* AlGa₃Ca₂ (space group Cm): DFT-LDA mean density of states in a window of roughly ±0.2 eV centred on EF 0.347 states/eV per atom
* (100)-oriented Pd₂SrP₄ surface (space group I4/mmm), 6.9 Å thick film: DFT (PBEsol) mean density of states in a window of roughly ±0.2 eV centred on EF 0.184 states/eV per atom
* Y2MnGa3 (space group P63/mmc), (10-10) surface, 14.3 Å film: optB88-vdW mean density of states in a window of roughly ±0.2 eV centred on EF 0.708 states/eV per atom, spin polarization near the Fermi level -14.29 %, maximum site-projected spin moment 3.357 Bohr magnetons
* Hf3RhS6 (space group R-3), (11-20) surface, 12.1 Å film: HSE06 hybrid DFT mean density of states in a window of roughly ±0.2 eV centred on EF 0.204 states/eV per atom
* (110)-oriented Zn₄Rh₅Si surface (space group P4/mmm), 4.2 Å thick film: r2SCAN meta-GGA (remark: doubtful) mean density of states in a window of roughly ±0.2 eV centred on EF 0.910 states/eV per atom
* (10-10)-oriented MnAgSe₂ surface (space group P-3m1), 6.5 Å thick film: r2SCAN+rVV10 mean density of states in a window of roughly ±0.2 eV centred on EF 0.346 states/eV per atom, spin polarization near the Fermi level 99.54 %, maximum site-projected spin moment 4.110 Bohr magnetons
* IrZrP (space group P-62m): HSE06 hybrid DFT mean density of states in a window of roughly ±0.2 eV centred on EF 0.531 states/eV per atom
* TiPd2 (space group I4/mmm), (001) surface, 8.6 Å film: optB88-vdW mean density of states in a window of roughly ±0.2 eV centred on EF 0.927 states/eV per atom
* ZnYMg (space group P-62m): vdW-DF-cx mean density of states in a window of roughly ±0.2 eV centred on EF 0.800 states/eV per atom
* (110)-oriented In₂AgSc₃ surface (space group P4/mmm), 9.5 Å thick film: HSE06 hybrid DFT (remark: doubtful) mean density of states in a window of roughly ±0.2 eV centred on EF 0.666 states/eV per atom
* (010)-oriented NiLa₃Si₃ surface (space group Imm2), 8.7 Å thick film: DFT (PBEsol) mean density of states in a window of roughly ±0.2 eV centred on EF 1.023 states/eV per atom
* (10-10)-oriented In₂Rh surface (space group P-62m), 6.4 Å thick film: DFT (PBEsol) (remark: doubtful) mean density of states in a window of roughly ±0.2 eV centred on EF 0.704 states/eV per atom